Computed values

Formula	Case	Theory	Remark	Reaction energy of ligand uptake [eV]
fluorinated m-ZrO₂(-111) with 18.0 F/nm²	reaction Zr(C2H5)3* + F* + Zn(C2H5)2(g) → Zr(C2H5)4* + ZnF(C2H5)(g) at a top Zr atom (originally bonded to 6 F; already out on the surface, 6.4 Å from its lattice site), reconstructed surface, 1.33 nm² cell	r2SCAN+rVV10	not checked against measurements; includes a rearrangement of the surface; the surface has many rebuilt forms, and lower ones may exist; the surface is metastable, as it has a lower form	1.91